Computed values

We ran r2SCAN on a 2D sheet of Pb3BiSb5Te12 and found that its valence band maximum below the vacuum level is 5.32 eV.

When a 2D sheet of GeSe2 (biaxial strain ε∥ = +3.2%) is calculated with PBEsol, the valence band maximum below the vacuum level is 6.01 eV.

When a 2D sheet of WTiMoS6 (uniaxially strained in-plane by +0.5%, normal to a shortest lattice vector) is calculated with optB86b-vdW, the valence band maximum below the vacuum level is 6.26 eV.

When a 2D sheet of SnPtS2Se2 (uniaxially strained in-plane by +2%, normal to a shortest lattice vector) is calculated with PBEsol (remark: doubtful), the valence band maximum below the vacuum level is 5.40 eV.

We ran r2SCAN on a 2D sheet of WSe2 and found that its valence band maximum below the vacuum level is 5.31 eV.

We ran PBE on a sheet of Sn5S9Se (+3% biaxial strain in its plane) (remark: doubtful) and found that its valence band maximum below the vacuum level is 6.62 eV.

We ran HSEsol on a sheet of SnSe and found that its valence band maximum below the vacuum level is 4.69 eV.

When a 2D sheet of MgPbO2 (biaxial strain ε∥ = +3%) is calculated with PBE0@PBE (remark: doubtful), the valence band maximum below the vacuum level is 5.84 eV.

When a sheet of Sb2SeTe2 (+3% uniaxial strain along a shortest lattice vector) is calculated with PBEsol, the valence band maximum below the vacuum level is 4.96 eV.

When a sheet of ScSb3Se2Te4 is calculated with PBEsol (remark: doubtful), the valence band maximum below the vacuum level is 4.90 eV.

When a 2D sheet of WMoS4 (biaxial strain ε∥ = -1.5%) is calculated with RPBE, the valence band maximum below the vacuum level is 5.60 eV.

We ran r2SCAN on a 2D sheet of WS2 and found that its valence band maximum below the vacuum level is 5.91 eV.

We ran LDA on a 2D sheet of BiSbSe3 (biaxial strain ε∥ = +1%) and found that its valence band maximum below the vacuum level is 5.74 eV.

When a 2D sheet of NiBr2 (in the unit cell of NiCl2) is calculated with PW91+U, the valence band maximum below the vacuum level is 6.36 eV.

When a sheet of GeBi2Te4 (+2% biaxial strain in its plane) is calculated with PBEsol, the valence band maximum below the vacuum level is 5.28 eV.

When a sheet of Sc2SeTe2 is calculated with LDA (remark: doubtful), the valence band maximum below the vacuum level is 5.44 eV.